Calculated properties

1. CoCl2* on Co(0001): detailed balance with unit sticking on optB88-vdW//rev-vdW-DF2 (remark: the same calculation in rev-vdW-DF2 missed its lab check on binding energies) log₁₀ of the desorption rate coefficient in s⁻¹ at 200 °C -17.5, log₁₀ of the desorption rate coefficient in s⁻¹ at 300 °C -11.6, log₁₀ of the desorption rate coefficient in s⁻¹ at 400 °C -7.4
2. helium–iron neutral-atom pair in isolation, lowest-energy electronic solution found, vs. two non-interacting atoms: scalar-relativistic r²SCAN (remark: not checked against measurements) potential energy of interaction with the atoms 0.05 Å apart 10375.7 eV, potential energy of interaction with the atoms 0.07 Å apart 6554.0 eV, potential energy of interaction with the atoms 0.1 Å apart 3871.0 eV, potential energy of interaction with the atoms 0.125 Å apart 2726.6 eV, potential energy of interaction with the atoms 0.15 Å apart 2017.9 eV, potential energy of interaction with the atoms 0.2 Å apart 1199.6 eV
3. clean Cu(111) surface after uptake of 9.1 F atoms/nm², reaction 1/2 F2(g) → F(surface), 0.66 nm² supercell: r²SCAN+rVV10 (remark: this method missed its lab check) mean reaction energy between zero coverage and this coverage -3.10 eV, mean reaction energy between 6.1 nm⁻² and this coverage -2.92 eV
4. amorphous InGaZnO4 (cooled at 270 K/ps), In atom (bonded to 6 O; 3.21 Å from the defect) at interstitial H (charge +1; as a hydroxyl; nearest metals In at 2.4 Å, In at 2.6 Å, Zn at 2.8 Å, Zn at 2.8 Å and Ga at 2.8 Å): DFT-r2SCAN (remark: such values missed their lab check, which had only other elements; a learned potential made the glass) ¹¹⁵In nuclear quadrupole coupling constant (C_Q) 266 MHz, quadrupole asymmetry parameter η 0.63
5. CH3 on α-cristobalite SiO2(101) with 4.9 single silanols per nm², adsorbed as the whole molecule, 0.61 per square nanometre: r²SCAN+rVV10 total Bader charge summed over the adsorbate atoms, net of nuclear charge 0.03 e, shift in the local vacuum level above the surface upon adsorption -0.15 eV, absolute value of the Hirshfeld magnetic moment on the adsorbate 0.91 μ_B
6. aqueous species Zr(C3H3O4)(OH)(H2O)5²⁺, dodecahedral, singlet, ligand bound by 2 carboxyl O, protonated at carboxyl O; ligand, in any protonation state: malonate: ωB97M-V/SMD//B3LYP-D4 with no outer waters IAO-derived charge on the zirconium atom 1.78 e, intrinsic atomic orbital charge on the malonate ligand -0.41 e, mean IAO charge of the aqua ligands 0.21 e, hydroxide ligand IAO charge -0.40 e, maximum hydrogen IAO charge 0.446 e
7. (Nd, F) co-doped rutile TiO2 with 1 Nd replacing Ti and 1 F replacing O in 8 formula units, energetically most favorable arrangement found, stress-free (P1), referred to the ideal rutile cell with a ≤ b: DFT (LDA) (remark: the same calculation in PBEsol on the r2SCAN+rVV10 structure missed its lab check; the rutile cell is partly reconstructed) optical relative permittivity parallel to a 5.61, b-axis optical permittivity 5.56, c-axis electronic dielectric constant 6.38
8. grain boundary diffusion of Pd along the Σ7 (321)[-111] symmetric tilt boundary in fcc Au: DFT-r2SCAN (remark: this method missed its lab check) migration barrier of the Pd_Au–V_Au complex in the [-111] direction 0.60 eV, Em(Pd_i) along [1-45], interstitial or interstitialcy 0.61 eV